Simulation summary

When the band of the Si-O stretch of O bonded to Hf and Si (mixed with the Hf-O stretch of O bonded to Hf and Si; one mode per cell) at the reacting site before the step O-HfCl3* + MeNH2 → O-HfCl2(NHMe)* + HCl (earlier: HfCl4 binds at O-H and loses Cl as HCl) on OH-terminated α-cristobalite SiO₂(101) with 4.9 single Si-OH groups per nm² (in-plane cell area of 1.6 nm²) is calculated with rev-vdW-DF2 (remark: such values missed their lab check in r2SCAN+rVV10), the harmonic wavenumber is 999 cm-1.